Simulation summary

| Compound | Space group | Functional | Result |
|---|---|---|---|
| trigonal Ta$_{10}$Ga$_{6}$N | P$\bar{3}$1m, no. 162 | DFT (r2SCAN) | Im ε$_{inter}$ at ħω = 3 eV 16; Im ε$_{inter}$ at ħω = 5 eV 10 |
| orthorhombic RhCuB | Fdd2, no. 43 | DFT (r2SCAN) | electric field gradient V$_{zz}$ at Rh -6.18 ×10²¹ V/m²; EFG asymmetry (Rh) 0.92; electric field gradient V$_{zz}$ at Cu 2.64 ×10²¹ V/m²; EFG asymmetry (Cu) 0.56; Cu quadrupolar coupling constant C$_{Q}$ (absolute value) 14.0 MHz; highest zero-field quadrupole resonance frequency of the Cu nuclei 7.37 MHz |
| CsSrPS4 | P21/m | r2SCAN+rVV10 shifted to the HSE06 gap | energy at which direct absorption first reaches 1 per micrometre 4.11 eV; computed absorption onset energy minus bandgap 0.50 eV; energy at which direct absorption first reaches 10 per micrometre 5.00 eV; direct contribution to the absorption coefficient at 589 nm 0.00 per μm; theoretical maximum power conversion efficiency of a 0.5 μm thick solar cell from direct absorption 0.0 % |
| alpha-spodumene (LiAlSi$_{2}$O$_{6}$) | - | hybrid DFT (HSE06) | computed lowest direct bandgap 7.64 eV; computed band gap in the presence of spin-orbit coupling 7.54 eV |